MeCp adsorbed on Ru(0001); rev-vdW-DF2 (remark: this method missed its lab check); formation energy (against CH4(g) and H2(g)): 4.00 eV
tailed-C7 adsorbed on Rh(111), tailed-C7: a ring of six bare carbon atoms with a seventh on it; optB88-vdW//rev-vdW-DF2 (remark: the same calculation in rev-vdW-DF2 missed its lab check); formation energy (against CH4(g) and H2(g)): 13.33 eV
V_O defect in amorphous InGaZnO₄ generated with a cooling rate of 3 K/ps, site-averaged, Fermi level at the conduction band minimum (n-type limit), ½O₂ reference; HSE06 (relaxed in HSE06) (remark: a learned potential made the glass; not checked against measurements); formation energy (charge +2): 3.36 eV
CH3CH2C(O)CHCHCHCHCH adsorbed on Mo(110); optB88-vdW//rev-vdW-DF2 (remark: the same calculation in rev-vdW-DF2 missed its lab check); formation energy (against CH4(g), H2O(g) and H2(g)): 4.47 eV
interstitial O in amorphous In-Ga-Zn oxide (In:Ga:Zn = 2:1:2), at a site where it rests at charge 0 as a peroxide ion, with O bonded to Ga at 1.93 Å, In at 2.32 Å, In at 2.50 Å, and O bonded to Ga at 1.99 Å, Zn at 2.05 Å, Fermi level at the conduction band minimum, against ½O2; DFT-r2SCAN (remark: a learned potential made the glass; not checked against measurements, and a related check on crystals missed; one site in one model); formation energy (charge 0): 0.80 eV
CH₃N(CH₂)CH₂CH(CH₃)O adsorbate on Ni(111); r²SCAN+rVV10//rev-vdW-DF2 (remark: the same calculation in rev-vdW-DF2 missed its lab check); formation energy (against CH4(g), NH3(g), H2O(g) and H2(g)): 3.82 eV
adsorbed CHOH on Ir(111) with preadsorbed F at 11.6 atoms/nm², cell cross-section 1.03 nm^2; rev-vdW-DF2 (remark: this method missed its lab check on clean surfaces); formation energy (against CH4(g), H2O(g) and H2(g)): 0.02 eV; change in adsorption energy from the clean surface (positive if weaker): -0.91 eV
cyclo[CCHCHCHCH] adsorbed on Si-terminated NiSi2(111); r²SCAN+rVV10//rev-vdW-DF2 (remark: the same calculation in rev-vdW-DF2 missed its lab check); formation energy (against CH4(g) and H2(g)): 6.20 eV